Calculated properties

freestanding HfO$_{2}$ membrane with (001) faces and 6 cation layers, derived from the antipolar orthorhombic Pbca polymorph, indexed on a 10.0 × 5.2 × 5.0 Å cell, at -1.5% biaxial strain, bare; LDA on r²SCAN+rVV10 geometries (remark: not checked against measurements); surface energy (mean of both faces, relative to the equally strained crystal) 2.07 J/m²; energy relative to the bulk monoclinic (P21/c) phase without strain 575.0 meV per cation; energy of the equally strained crystal that it was cut from relative to the bulk monoclinic (P21/c) phase without strain 31.0 meV per cation; magnitude of the difference between its faces' vacuum levels 0.00 eV
free-standing (010) slab of polar orthorhombic (Pca21) Hf$_{0.5}$Zr$_{0.5}$O$_{2}$ with 2 cation layers, polar axis c, Hf and Zr in alternate planes, with 2 H2O taken up on each face per 27 Å² cell; r²SCAN on r²SCAN+rVV10 geometries (remark: the same calculation in r2SCAN+rVV10 missed its lab check); surface energy (mean of both faces, relative to the crystal and free H2O at 0 K) -0.13 J/m²
free-standing (011) slab of polar orthorhombic (Pca21) ZrO$_{2}$ with 8 cation layers, polar axis c, with 1 × (NH2⁻ added on the positive face and H⁺ added on the negative face) per 38 Å² cell; r²SCAN+rVV10 (remark: not checked against measurements); surface energy (mean of both faces, relative to the crystal and free NH3 at 0 K) 1.48 J/m²; energy relative to the bulk monoclinic (P21/c) phase and free NH3 at 0 K 472.1 meV per cation; energy of the crystal that it was cut from relative to the bulk monoclinic (P21/c) phase 34.8 meV per cation